Formula, Symmetry, Functional, Result
Ir2 Y2 Zn3, "C2/m, #12", DFT-r2SCAN, average Bader volume per Y atom 15.4 Å3; average Bader volume per Ir atom 25.2 Å3; average Bader volume per Zn atom 16.1 Å3
B2 Ca1 La1 Pt8, "P6/mmm, #191", DFT-r2SCAN, average Bader volume per Ca atom 13.9 Å3; average Bader volume per La atom 18.7 Å3; average Bader volume per Pt atom 19.2 Å3; average Bader volume per B atom 6.3 Å3
KBeMnS3, Cmcm, DFT-r2SCAN, average Bader volume per K atom 20.9 Å3; average Bader volume per Be atom 2.0 Å3; average Bader volume per Mn atom 10.1 Å3; average Bader volume per S atom 29.7 Å3
H4 K1 N2 Rb1, "Pm, #6", r2SCAN+rVV10, average Bader volume per Rb atom 26.5 Å3; average Bader volume per K atom 21.8 Å3; average Bader volume per N atom 21.4 Å3; average Bader volume per H atom 4.7 Å3